tetragonal AgCuIn2Se4 [No. 82], +1.5% shear strain between [001] and [100] by PET-OMAD-S (machine-learned potential) (remark: without LO-TO splitting) -> ω_max(Γ) 205 1/cm
rhombohedral I4MgV [No. 166], +3.6% uniaxial strain along [11-20], other dimensions held by HSE06+D3(BJ) (remark: without LO-TO splitting) -> ω_max(Γ) 284 1/cm
rhombohedral NPdZr2 [No. 166] by PET-OMat-S (machine-learned potential) (remark: without LO-TO splitting) -> ω_max(Γ) 486 1/cm
tetragonal HfO6ScTa [No. 102], +4.5% uniaxial strain along [100] by PBEsol (remark: without LO-TO splitting) -> ω_max(Γ) 805 1/cm
tetragonal HfRu2Si2 [No. 139] by PBEsol (remark: without LO-TO splitting) -> ω_max(Γ) 520 1/cm
orthorhombic Hg3SeTe3Zn [No. 25] by optB88-vdW (remark: without LO-TO splitting) -> ω_max(Γ) 175 1/cm
Ga4PSb3 [R3m] by PET-OMAD-S (machine-learned potential) (remark: without LO-TO splitting) -> ω_max(Γ) 335 1/cm
chalcopyrite CuGaTe2, +3% uniaxial strain along [110] by r²SCAN (remark: without LO-TO splitting) -> ω_max(Γ) 204 1/cm
tetragonal HgMgP4Sn2 [No. 82], -1.6% uniaxial strain along [001] by HSE06 (remark: without LO-TO splitting) -> ω_max(Γ) 368 1/cm
Ca2SnO4 [Pbam], -1.5% biaxial strain in the (001) plane by HISS (remark: without LO-TO splitting) -> ω_max(Γ) 681 1/cm
trigonal Bi2Eu3 [No. 164] by SevenNet-0 (machine-learned potential) (remark: without LO-TO splitting) -> ω_max(Γ) 81 1/cm
orthorhombic GeSi2Y2 [No. 71] by PET-MAD-S 1.6 (machine-learned potential) (remark: without LO-TO splitting) -> ω_max(Γ) 374 1/cm
tetragonal CaCs2MgP2 [No. 115] by PBEsol (remark: without LO-TO splitting) -> ω_max(Γ) 294 1/cm
monoclinic IrPt10Rh [No. 12], +4.5% biaxial strain in the (001) plane, other dimensions held by r²SCAN (remark: without LO-TO splitting) -> ω_max(Γ) 155 1/cm
KScO2 [P63/mmc] by r²SCAN (remark: without LO-TO splitting) -> ω_max(Γ) 614 1/cm
monoclinic CaCd2Cs2S4 [No. 12] by MACE-MPA-0 (machine-learned potential) (remark: without LO-TO splitting) -> ω_max(Γ) 271 1/cm